Simulation summary

Task: estimate the HISS result for Na2Ga2O2SSe (space group Pm) (-2% biaxial strain in the (001) plane).
Answer: theoretical VBM–CBM gap 4.01 eV

Task: estimate the LDA result for Sr2CN2F2 (space group P-3m1, No. 164).
Answer: theoretical VBM–CBM gap 3.48 eV